* TiN(001) on CaTiO3(001) (orthorhombic perovskite structure): r²SCAN+rVV10 (remark: this method failed a lab check: a work of adhesion's change between two substrates) work of separation 1.47 J/m², work of adhesion (at most twice the metal's surface energy) 1.47 J/m², contact angle 100 degrees
* Cu2CdSiSe4 (010)/Mg3Sb2 (10-11) junction: r²SCAN+rVV10 work of separation 0.49 J/m², shortest distance across 2.44 Å, interface dipole 0.54 eV